First-principles data

Compound  Symmetry  System  Functional  Remark  Result
ScCuNiSn  F-43m  -  PBEsol  -  bulk resistivity at room temperature 25.8 μΩ-cm
TaMoCN  Imm2  -  HSE06  -  mean density of states in a window of roughly ±0.2 eV centred on E_F 0.040 states/eV per atom
Ba3Sc2ZrSO8  C2/m  -  PBEsol  doubtful: the cell and its end members may not have kept one structure  ΔE_mix vs. P-3m1 Ba3Sc2ZrO9 and P-3m1 Ba3Sc2ZrS9 7.650 meV/atom
YScB4  Pmmm  1 + 1 superlattice  r2SCAN+D3(BJ)-ATM  -  formation energy from the elements -0.77 eV/atom
AuPS2  Cm  +2.4% strain along [001], no Poisson relaxation  HSE06+D3  -  computed smallest direct gap 1.215 eV; strain energy E_s 2.750 meV/atom; tension-positive uniaxial stress 1.651 GPa
GaBr2I  P-1  at 2 GPa  r2SCAN+D3(BJ)  -  lowest Γ-point phonon frequency excluding acoustic modes (imaginary reported as negative) 39.74 1/cm
HfZr2Pt3In3  Amm2  -  PBEsol  -  bulk elastic modulus 156 GPa
Pt3Se8  R-3  -  LAK  -  computed E_gap 0.00 eV